crystal & space group & method & remark & result \\
\hline
NpUCsO6 & Imma & r2SCAN+U & - & distance between the nearest uranium and oxygen atoms 2.06 Å; distance between the nearest neptunium and oxygen atoms 2.09 Å; distance between the nearest cesium and oxygen atoms 3.39 Å \\
PuPb2Tl3Te6 & C2/m & r2SCAN+rVV10 & - & net spin moment 0.00 Bohr magnetons per atom \\
PdCoCaSi2 & I-4m2 & r2SCAN & - & ρλ figure of merit along the worst transport axis 19.0 ×10⁻¹⁶ Ω m² \\
Al3AuMg2 & P6_3/mmc & r2SCAN & metallic, and in good metals electrons carry most of the heat & ratio of bulk modulus to shear modulus 1.94; longitudinal speed of sound 5.36 km s⁻¹; shear sound velocity 2.96 km s⁻¹; Debye-averaged speed of sound 3.30 km s⁻¹; θ_Debye 377 K; minimum lattice thermal conductivity 0.92 W m⁻¹ K⁻¹ \\